LAK on r2SCAN geometries run on amorphous InGaZnO_x (In/Ga/Zn molar ratio 4/1/1), O atom (bonded to 4 In; 3.83 Å from the defect) at interstitial H (charge -1; as a hydroxyl; nearest metals In at 2.4 Å, Ga at 2.5 Å, In at 2.5 Å, In at 2.6 Å and Zn at 2.7 Å) (remark: such values missed their lab check; a learned potential made the glass; it may ionize in a larger cell; metals trap two of the electrons, and in HSE06 such forms are almost never as stable as charge +1; includes a lasting rearrangement of the glass; the sign means little, as η is near 1) finished: ¹⁷O NMR quadrupolar coupling parameter C_Q = 1.53 MHz
LAK on r2SCAN geometries run on amorphous In-Ga-Zn oxide (In:Ga:Zn = 1:2:1), O atom (bonded to 2 Ga and 2 Zn; 3.15 Å from the defect) at an O vacancy holding one H (charge -1; as H on metal; the missing O was bonded to 1 In, 1 Ga and 1 Zn; nearest metals Ga at 1.6 Å, Zn at 1.7 Å, In at 2.5 Å, Zn at 3.2 Å and Ga at 3.2 Å) (remark: such values missed their lab check; a learned potential made the glass; metals trap two of the electrons, and in HSE06 such forms are almost never as stable as charge +1) finished: ¹⁷O NMR quadrupolar coupling parameter C_Q = 2.72 MHz
r2SCAN with semicore states run on non-crystalline In-Ga oxide of metal composition In:Ga = 3:1, O atom (bonded to 4 In at 2.08 to 2.40 Å), quenched, defect-free, sample ID 7 (remark: such values missed their lab check; a learned potential made the glass) finished: ¹⁷O NMR quadrupolar coupling parameter C_Q = 2.49 MHz
r2SCAN run on non-crystalline In-Zn oxide of metal composition In:Zn = 1:5, O atom (bonded to 1 In and 3 Zn; 2.73 Å from the defect) (the lower in coupling of 2 such) at interstitial H (charge -1; as H on metal; nearest metals Zn at 1.6 Å, Zn at 1.9 Å, Zn at 2.1 Å, Zn at 3.0 Å and Zn at 3.1 Å) (remark: such values missed their lab check; a learned potential made the glass; usually not the lowest form at this charge) finished: ¹⁷O NMR quadrupolar coupling parameter C_Q = 2.08 MHz, electric field gradient asymmetry parameter = 0.72
LAK on r2SCAN geometries run on non-crystalline In-Zn oxide of metal composition In:Zn = 2:1, O atom (bonded to 2 In and 2 Zn; 2.67 Å from the defect) at an O vacancy holding one H (charge +1; as H on metal; the missing O was bonded to 4 In; nearest metals In at 1.9 Å, In at 2.1 Å, In at 2.4 Å, In at 2.6 Å and In at 3.3 Å) (remark: such values missed their lab check; a learned potential made the glass; the sign means little, as η is near 1) finished: ¹⁷O NMR quadrupolar coupling parameter C_Q = 3.01 MHz
r2SCAN run on amorphous InGaZnO_x (In/Ga/Zn molar ratio 1/3/2), O atom (bonded to 2 Ga and 2 Zn; 3.88 Å from the defect) at interstitial H (charge +1; as a hydroxyl; nearest metals Ga at 2.3 Å, Ga at 2.4 Å, Zn at 2.5 Å, Zn at 2.9 Å and Ga at 3.1 Å) (remark: such values missed their lab check; a learned potential made the glass; includes a lasting rearrangement of the glass) finished: ¹⁷O NMR quadrupolar coupling parameter C_Q = 3.08 MHz, electric field gradient asymmetry parameter = 0.24
LAK on r2SCAN geometries run on amorphous Ga-Zn oxide (Ga:Zn = 5:1), O atom (bonded to 3 Ga at 1.82 to 1.97 Å), defect-free, quenched sample 7 (remark: such values missed their lab check; a learned potential made the glass) finished: ¹⁷O NMR quadrupolar coupling parameter C_Q = 5.39 MHz
r2SCAN run on non-crystalline Ga-Zn oxide of metal composition Ga:Zn = 2:1, O atom (bonded to 2 Ga and 1 Zn; 3.57 Å from the defect) at interstitial H (charge +1; as a hydroxyl; nearest metals Ga at 2.3 Å, Ga at 2.4 Å, Ga at 2.6 Å, Ga at 3.3 Å and Ga at 3.3 Å) (remark: such values missed their lab check; a learned potential made the glass) finished: ¹⁷O NMR quadrupolar coupling parameter C_Q = 5.13 MHz, electric field gradient asymmetry parameter = 0.38
LAK on r2SCAN geometries run on non-crystalline Ga-Zn oxide of metal composition Ga:Zn = 1:2, O atom (bonded to 1 Ga and 2 Zn; 2.51 Å from the defect) at interstitial H (charge -1; as a hydroxyl; nearest metals Zn at 2.5 Å, Zn at 2.6 Å, Ga at 2.7 Å, Zn at 2.7 Å and Ga at 2.7 Å) (remark: such values missed their lab check; a learned potential made the glass; metals trap two of the electrons, and in HSE06 such forms are almost never as stable as charge +1; includes a lasting rearrangement of the glass) finished: ¹⁷O NMR quadrupolar coupling parameter C_Q = 4.17 MHz
LAK on r2SCAN geometries run on amorphous InGaZnO_x (In/Ga/Zn molar ratio 5/1/3), O atom (neighbours Ga at 1.84 Å (which has 4 O), Zn at 1.94 Å (4 O), In at 2.13 Å (5 O); 2.44 Å from the defect) at an O vacancy with one H 2.4 Å away (charge -1; as H on metal; the missing O was bonded to 2 In, 1 Ga and 1 Zn; the metals nearest to the vacant site are In at 1.5 Å, In at 1.8 Å, Zn at 2.6 Å, Ga at 2.9 Å and Zn at 3.7 Å) (remark: such values missed their lab check; a learned potential made the glass; it may ionize in a larger cell; metals trap two of the electrons, and in HSE06 such forms are almost never as stable as charge +1) finished: ¹⁷O NMR quadrupolar coupling parameter C_Q = 6.01 MHz, electric field gradient asymmetry parameter = 0.13
LAK on r2SCAN geometries run on amorphous InGaZnO_x (In/Ga/Zn molar ratio 3/1/1), O atom (bonded to 2 In, 1 Ga and 1 Zn at 1.96 to 2.28 Å), quenched, defect-free, sample ID 8 (remark: such values missed their lab check; a learned potential made the glass) finished: ¹⁷O NMR quadrupolar coupling parameter C_Q = -1.25 MHz
HSE06 on r2SCAN geometries run on non-crystalline In-Ga oxide of metal composition In:Ga = 1:1, O atom (bonded to 2 In and 1 Ga; 2.57 Å from the defect) at interstitial H (charge -1; as a hydroxyl; nearest metals Ga at 2.5 Å, In at 2.5 Å, In at 2.7 Å, In at 2.7 Å and In at 2.8 Å) (remark: such values missed their lab check; a learned potential made the glass; it may ionize in a larger cell; metals trap two of the electrons, and in HSE06 such forms are almost never as stable as charge +1; includes a lasting rearrangement of the glass) finished: ¹⁷O NMR quadrupolar coupling parameter C_Q = 5.28 MHz
HSE06 on r2SCAN geometries run on non-crystalline In-Ga oxide of metal composition In:Ga = 2:1, O atom (bonded to 3 In and 1 Ga; 3.46 Å from the defect) at interstitial H (charge +1; as a hydroxyl; nearest metals Ga at 2.4 Å, Ga at 2.4 Å, Ga at 2.4 Å, In at 2.8 Å and In at 2.9 Å) (remark: such values missed their lab check; a learned potential made the glass) finished: ¹⁷O NMR quadrupolar coupling parameter C_Q = -2.51 MHz
LAK on r2SCAN geometries run on amorphous InGaZnO_x (In/Ga/Zn molar ratio 1/4/1), O atom (bonded to 1 In and 2 Ga at 1.84 to 2.17 Å), quenched, defect-free, sample ID 5 (remark: such values missed their lab check; a learned potential made the glass) finished: ¹⁷O NMR quadrupolar coupling parameter C_Q = 5.92 MHz
HSE06 on r2SCAN geometries run on non-crystalline In-Ga oxide of metal composition In:Ga = 1:5, O atom (bonded to 3 Ga; 3.17 Å from the defect) at an O vacancy holding one H (charge -1; as H on metal; the missing O was bonded to 3 Ga; nearest metals Ga at 1.9 Å, Ga at 2.1 Å, Ga at 2.2 Å, Ga at 3.2 Å and Ga at 3.3 Å) (remark: such values missed their lab check; a learned potential made the glass; metals trap two of the electrons, and in HSE06 such forms are almost never as stable as charge +1) finished: ¹⁷O NMR quadrupolar coupling parameter C_Q = 5.72 MHz
LAK on r2SCAN geometries run on amorphous In-Ga oxide (In:Ga = 1:2), O atom (bonded to 2 In and 2 Ga; 3.02 Å from the defect) at an O vacancy holding one H (charge +1; as H on metal; the missing O was bonded to 1 In and 2 Ga; nearest metals Ga at 1.7 Å, In at 2.0 Å, Ga at 2.6 Å, Ga at 3.3 Å and In at 3.4 Å) (remark: such values missed their lab check; a learned potential made the glass) finished: ¹⁷O NMR quadrupolar coupling parameter C_Q = 1.33 MHz